DFT (r2SCAN) gives a (01$\bar{1}$5) slab of rhombohedral HfW$_{4}$C$_{5}$ in R$\bar{3}$m a surface energy of 3.01 J/m². DFT (r2SCAN) gives the (22-1) surface of Ca3Zn3Sc2S9 in C2/c a surface energy of 0.46 J/m².